Simulation summary

Calculations on the BaNiS₂(100) surface (P4/nmm, no. 129) (t_film = 6.6 Å) with r2SCAN (remark: doubtful: it includes the strain energy of another functional's geometry) yield a surface energy of 0.73 J/m2.